| crystal | theory | remark | W_sep [J/m2] |
|---|---|---|---|
| [1-10](113) symmetric tilt grain boundary in C11b-type MoSi2 | PBEsol | not checked against measurements | 3.60 |